DFT results

Within GGA-PBEsol, monoclinic intermetallic TaW6 in C2/m is found to have a Debye temperature ΘD from the average sound velocity of 365.9 K.
B_As^{0} in tetragonal boron monoarsenide (BAs) in I-4m2 (under -0.8% of biaxial strain in the (001) plane, 32-atom cell) was studied in GGA-PBEsol, where its net spin magnetic moment per cell equals 0.003 Bohr magnetons and its maximum atom-resolved spin moment equals 0.000 Bohr magnetons.
Within GGA-PBE, a (100)-oriented slab of ZrTiSi2 (zirconium titanium silicide) (about 7 Å thick (on the ordered crystal's own axes), with Ta for the outermost Ti) is found to have a near-Fermi-level density of states (DOS, window half-width ≈ 0.2 eV) of 0.650 states/eV per atom.
Within LAK, La2Ni4SiGe3 in Amm2 (remark: doubtful) is found to have a near-Fermi-level density of states (DOS, window half-width ≈ 0.4 eV) of 0.690 states/eV per atom.
In5P4As in R3m was studied in SevenNet-0 (machine-learned potential), where its ΔEf equals -0.22 eV/atom.
Within r²SCAN, Rh_Pb^{0} (6-fold site) in rhombohedral Rh3Pb2Se2 (rhodium lead selenide) in R-3m (28-atom cell, from the pure elements) is found to have an E_form of 2.24 eV.
The (110) surface of orthorhombic tridymite (SiO2) in C2221 (13.0 Å film) was studied in PBEsol+D3(BJ), where its calculated electronic band gap equals 2.10 eV. In experiments on bulk SiO2 (quartz, P3121), the band gap is 9.0 eV (approximate).
Bi_Sb^{0} in a sheet of SnBiSbTe4 (28-atom cell) was studied in PBE+D3 (remark: doubtful), where its conduction band minimum below the vacuum level equals 4.14 eV.